Computed values

[LDA (VWN)] Y3Ni2MnAl3 [P-62m], parallel spins: calculated band gap = 0.0 eV
[r2SCAN] MoTa2Se4 [C2/m]: calculated band gap = 0.0 eV
[HISS] Nb3VO10 [Pm]: calculated band gap = 3.9 eV
[PBEsol+D3] SrAsH [R3m], -0.75% biaxial strain parallel to (0001): calculated band gap = 0.4 eV
[r2SCAN+D3(BJ)-ATM] Ta5RuGe2 [P-4m2], using the V5RuGe2 cell parameters: calculated band gap = 0.0 eV
[r2SCAN] Pd3Au2Ga2 [C2/m]: calculated band gap = 0.0 eV
[r2SCAN] YLuH2O2S2 [Pm], (001) in-plane biaxial strain of +2.4%, no out-of-plane cell relaxation: calculated band gap = 3.2 eV
[HSE06] ZnWSe4 [C2/c]: calculated band gap = 0.0 eV